Computed values

* BiFeTiNaO6 [R3]: r²SCAN (remark: doubtful: the cell and its end members may not have kept one structure) energy of mixing ΔE_mix (reference states: NaFe2BiO6 and NaTi2BiO6, both in space group R3) 44.09 meV atom⁻¹